Sn₆In₂AgAu (space group C2, #5)
functional: PBEsol
⟨d_NN⟩ (Ag site, 8-fold coordination): 2.863 Å

AuAg3Sn4 (space group C2/m)
functional: PBEsol
⟨d_NN⟩ (Ag site, 8-fold coordination): 2.840 Å

Sn₄Ag₃Pt (space group P2/m, #10)
functional: PBEsol
⟨d_NN⟩ (Ag site, 8-fold coordination): 2.831 Å

Sn₄AuIn₄Ag (space group C2, #5)
functional: PBEsol
⟨d_NN⟩ (Ag site, 8-fold coordination): 2.849 Å